Simulation summary

r2SCAN run on bixbyite indium(III) oxide, Cd replacing In, on the In site with 6 O neighbours at a mean 2.19 Å, net spin 1 μB at charge 0 and 0 μB at charge -1 (remark: from an extrapolated curve; such barriers missed their lab check, and real ones can be far lower) finished: Marcus capture barrier (electron capture at charge 0) = 0.20 eV
RPBE ΔSCF on r2SCAN+rVV10 geometries run on TaN(100) (cubic, clean, distorted), I atom (bonded to Si, and to Ta of the surface; one of 2 alike) of intact adsorbed SiH2I2, coverage 0.65 per nm² (remark: not checked against measurements; the thin slab distorts; the surface is metastable, as it has a lower form; the slab is probably too thin, so it may be 0.4 eV off; at best metastable, as a reacted form is lower) finished: core-level I 3d5/2 binding-energy shift (relative to I bonded to Si in gaseous SiH2I2, after adding the adsorbate-free surface's work function) = -3.01 eV
r2SCAN+rVV10 run on short-circuited SrNbO3/KNbO3/SrNbO3 (001) capacitor with a tetragonal P4mm film and NbO2-terminated electrodes, 17 cation planes thick, ending in KO, cubic perovskite SrNbO3 strained to fit the film, started as one domain, polarity named as it started, at the interface that the polarization points toward (remark: not checked against measurements; the film split into two opposed domains, so its polarization and field are only means) finished: areal density of contacts from the film's O to the electrode's Nb = 6.3 per nm², shortest length of contacts from the film's O to the electrode's Nb = 1.85 Å, mean length of contacts from the film's O to the electrode's Nb = 1.85 Å, areal density of contacts from the film's K to the electrode's O = 25.4 per nm², shortest length of contacts from the film's K to the electrode's O = 3.03 Å, mean length of contacts from the film's K to the electrode's O = 3.03 Å
transition-state theory on HSE06//r2SCAN+rVV10 with r2SCAN+rVV10's prefactor run on single magnesium adatom on a bare InAs(110) surface (remark: the same calculation in r2SCAN+rVV10 missed its lab check on barriers; the adatom is metastable, as it's lower once it enters or rearranges the surface) finished: rate per path of hopping in the second easiest direction (25 °C) = 3.3e-06 s⁻¹, rate per path of hopping in the second easiest direction (100 °C) = 0.017 s⁻¹, rate per path of hopping in the second easiest direction (250 °C) = 280 s⁻¹, rate per path of hopping in the second easiest direction (400 °C) = 61000 s⁻¹
r2SCAN+rVV10 on rev-vdW-DF2 geometries run on (111) face of bare copper, ordered monolayer of the phosphonic acid C4H11O3P (R-PO(OH)2 → RPO3* + H2, R = butyl) (remark: not checked against measurements; a small difference, which magnifies errors; at one density or more, the molecules pull a cation off the surface, and may etch it) finished: reaction energy per added molecule (on going from 4.55 to 5.21 per nm², negative if favourable) = -0.1 eV
LAK on r2SCAN geometries run on InP (F-43m) with N on 6.25% of the P sites (1.2×10²¹ cm⁻³), periodic array of neutral dopants, at the undoped r2SCAN+rVV10 lattice, no spin-orbit coupling (remark: the same calculation in HSE06 missed its lab check) finished: calculated change in the band gap on doping (between the host-like band edges) = -0.625 eV
ωB97M-V//ωB97X-D3(BJ) run on gas-phase proton-transfer reaction MoI4 + CH3OH → Mo(CH3O)I3 + HI (remark: this method missed its lab check on activation energies) finished: activation enthalpy at 298 K (from separated reactants, triplet path) = 21.0 kJ/mol
harmonic transition-state theory on RPBE//rev-vdW-DF2 run on elementary step SiClCH3* + * → SiCH3* + Cl* on Mo5Si3(110) with Si termination finished: log10 of the forward rate constant in s⁻¹ (200 °C) = 4.0, log10 of the forward rate constant in s⁻¹ (300 °C) = 5.6, log10 of the forward rate constant in s⁻¹ (400 °C) = 6.7, log10 of the backward rate constant in s⁻¹ (300 °C, per site at unit coverages) = 3.3
r2SCAN ΔSCF on r2SCAN+rVV10 geometries run on hydroxylated β-Ga2O3(010) (5.8 terminal OH/nm², 5.8 bridging OH/nm²), F atom (bonded to Mo; F-Mo 1.86 Å) of intact adsorbed MoF6, coverage 0.73 per nm² (remark: not checked against measurements; at best metastable, as a reacted form is lower; a bond of the surface opens) finished: initial-state part of the F 1s shift (relative to F bonded to Mo in gaseous MoF6) = -1.58 eV
r2SCAN+rVV10 run on AlN(11-20) (clean surface), reaction Zn(C2H5)2(g) → ZnC2H5* + C2H5* (dissociative adsorption; ZnC2H5 goes to the N atom and C2H5 to the Al atom) at two bonded surface atoms (bare Al and bare N), 1.07 nm² cell (remark: not checked against measurements) finished: adsorption energy before reaction (negative if bound) = -2.32 eV
HSE06 run on O_i near the a-HfO2/a-In2O3 interface, 2.5 Å into the amorphous HfO2 from interface 1, bonded to 2 Hf + 1 O at charge +2, bonded to 3 Hf at charge -2 (remark: one site in one model; a metastable level; this method missed its lab check) finished: transition level above valence band of amorphous In2O3 (+1/0) = 0.63 eV, transition level below conduction band of amorphous In2O3 (+1/0) = 1.41 eV, transition level above valence band of amorphous HfO2 (+1/0) = 0.91 eV, transition level below conduction band of amorphous HfO2 (+1/0) = 4.64 eV
r2SCAN run on InAlP2 (P-4m2) with Ge on 3.12% of the In sites (3.4×10²⁰ cm⁻³), ordered alloy, periodic array of neutral dopants, at the undoped r2SCAN lattice, no spin-orbit coupling (remark: not checked against measurements) finished: shift of the valence band edge on doping (aligned at the host's cores) = -0.012 eV, spectral weight kept by the valence band edge = 99 %, share of the valence band edge on Ge = 0.1 %, spin splitting of the valence band edge (minority minus majority) = 0.005 eV, shift of the conduction band edge on doping (aligned at the host's cores) = -0.031 eV, spectral weight kept by the conduction band edge = 97 %